monoclinic C10H10Cl4N2Pt (C2/m), under 6 GPa pressure | HSE06+D3(BJ) (remark: doubtful) | hole mass (harmonic mean over directions) 2.834 m_e
trigonal BaTiSe3 (P3m1), lattice fixed to that of BaTiS3 | DFT (r2SCAN) | hole mass (harmonic mean over directions) 0.916 m_e
C5H5BrClN (Pca21), at 1 GPa | DFT (r2SCAN) (remark: doubtful) | hole mass (harmonic mean over directions) 3.653 m_e
tetragonal Sr2Cu2MgO2Se2 (I4/mmm), under 8 GPa pressure | DFT (r2SCAN) | hole mass (harmonic mean over directions) 0.617 m_e